[r²SCAN] IrAl (CsCl prototype), Σ3 (112)[1-10] symmetric tilt grain boundary, Mg on Al site, one segregated atom for every 0.88 nm² of boundary (remark: not checked against measurements): solute segregation energy to the energetically preferred site from a substitutional site in bulk IrAl (negative if bound) = 0.08 eV